* MgAgCu [P4/nmm]: SCAN+rVV10 density of states within about 0.4 eV of the Fermi level 0.270 states/eV per atom
* V3Mo5N8 [P2/m], neutral vanadium antisite on the molybdenum site (site 1 of 4), cell size N_atoms = 32: r2SCAN density of states within about 0.4 eV of the Fermi level 0.324 states/eV per atom
* Ta4NiAl [P4/mcc], neutral Ta vacancy, 24-atom cell: HSE06 density of states within about 0.4 eV of the Fermi level 0.568 states/eV per atom
* Pt4Pd3Sb [C2/m], lead substituting for antimony (Pb(Sb)), 1 of 4 replaced: r2SCAN (remark: doubtful: the k-mesh, or the interpolation on it, may be too coarse) density of states within about 0.4 eV of the Fermi level 0.967 states/eV per atom
* Nb3Mo4 [R-3], tantalum substituting for niobium (Ta(Nb)), 1 of 12 replaced: HSE06 density of states within about 0.4 eV of the Fermi level 0.497 states/eV per atom
* Ba2AgZn3 [Fmmm]: PBEsol density of states within about 0.4 eV of the Fermi level 0.682 states/eV per atom
* D022 VAl3, hafnium substituting for aluminum (Hf(Al)) (site 2 of 2), 1 of 27 replaced: HSE06 density of states within about 0.4 eV of the Fermi level 0.146 states/eV per atom
* VMo7 [R-3m], neutral vanadium vacancy defect (Va(V)), cell size N_atoms = 32: r2SCAN density of states within about 0.4 eV of the Fermi level 0.584 states/eV per atom
* Ba15ZrCa8Au8 [I4mm]: PBEsol density of states within about 0.4 eV of the Fermi level 1.031 states/eV per atom
* RhPd3Ge4 [Pm], neutral Rh vacancy, 32-atom cell: HSE06 density of states within about 0.4 eV of the Fermi level 0.219 states/eV per atom
* alpha-FeSi2, scandium substituting for iron (Sc(Fe)), 25% Sc-doped: r2SCAN density of states within about 0.4 eV of the Fermi level 0.297 states/eV per atom, spin polarisation near the Fermi level 60.55 %, net spin moment of the cell 4.986 μB, largest spin moment on one atom 1.690 μB
* Mo2GaC MAX phase [P63/mmc], Ge substituting for Ga, 1 in 8: PBEsol density of states within about 0.4 eV of the Fermi level 0.575 states/eV per atom
* Co2NiPtCu6 [Pm]: N12 density of states within about 0.4 eV of the Fermi level 0.726 states/eV per atom, spin polarisation near the Fermi level -39.72 %, largest spin moment on one atom 1.483 μB
* RhPt2 [I4/mmm]: HSE12 density of states within about 0.4 eV of the Fermi level 0.943 states/eV per atom
* Nb5W [C2/m]: WC density of states within about 0.4 eV of the Fermi level 1.182 states/eV per atom
* Hf5ZrVN7 [R3m], O substituting for N (site 6 of 7), 14.3% O: r2SCAN+D3(BJ)-ATM (remark: not the ground state; doubtful) density of states within about 0.4 eV of the Fermi level 0.415 states/eV per atom
* MgAg3ZnGa [P2_1/m]: r2SCAN density of states within about 0.4 eV of the Fermi level 0.244 states/eV per atom
* Mg2ScSn [P4/mmm], bismuth substituting for tin (Bi(Sn)), 1 of 8 replaced: PBEsol density of states within about 0.4 eV of the Fermi level 0.430 states/eV per atom
* Al4Hf2ZrC6 [R3m], Sn substituting for Al (site 3 of 4), 1 in 16: HSE03 density of states within about 0.4 eV of the Fermi level 0.085 states/eV per atom
* TiWCoPt [Pmmm], neutral cobalt vacancy defect (Vac(Co)), cell size N_atoms = 32: N12 density of states within about 0.4 eV of the Fermi level 0.966 states/eV per atom
* Ba8Ag2AsP [C2/m]: rSCAN density of states within about 0.4 eV of the Fermi level 0.968 states/eV per atom
* Pt2AgB [P2_1/m]: HSE06 density of states within about 0.4 eV of the Fermi level 0.194 states/eV per atom
* Co35Sb [P-6m2]: PBEsol density of states within about 0.4 eV of the Fermi level 0.981 states/eV per atom, spin polarisation near the Fermi level -45.00 %, largest spin moment on one atom 1.673 μB
* La4BiAsSe2 [P2/m]: r2SCAN+SOC density of states within about 0.4 eV of the Fermi level 0.444 states/eV per atom